First-principles data

thermal-mode ALD of NbSi2, step 1 Nb(CH3)3Cl2, step 2 Si3H8, on the Si-terminated NbSi2(10-12) growth surface, doses: 10 Pa for 2 s then 100 Pa for 10 s, with 5 s purges
functional: a mean-field microkinetic model on r2SCAN+rVV10//rev-vdW-DF2 (worse than guessing on published processes)
remark: this model missed its lab check; the model has no sink for the precursor's carbon, so any that stays limits growth; some by-products' volatility is assumed; saturation is unsure, as dense layers rebuild the surface; no growth of NbSi2, with solid C favoured; that may be false, as this functional puts deposition too far uphill
net growth per cycle (GPC) of Nb at 300 °C: 0.0081 atoms/nm²
net growth per cycle (GPC) of Si at 300 °C: 0.016 atoms/nm²